Calculated properties

amorphous TiO$_2$ with 4.1 OH per 100 Å² of surface, tetrakis(dimethylamido)titanium adsorbed on a full inhibitor layer of butanethiol (bound by BuSH + OH* → C4H9S* + H2O; 2.7 per nm²), 1.46 nm² surface unit cell by r2SCAN+rVV10 (remark: one patch of a glass that a learned potential made) => nearest-neighbour distance from the molecule's Ti to inhibitor S 2.68 Å, closest N···Ti contact, N of the molecule to Ti of the surface 2.14 Å, z(Ti, precursor) − z(top heavy atom, undisturbed layer) -1.1 Å, sum of the Bader net atomic charges over the adsorbed molecule 0.14 e